At the LAK level, GaAlBP3 (P3m1) (remark: doubtful: it includes the strain energy of another functional's geometry) shows a formation energy of -0.3 eV/atom. According to PET-MAD-S 1.6 (machine-learned potential), SnGaAg (#160) has a formation energy of 0.2 eV/atom.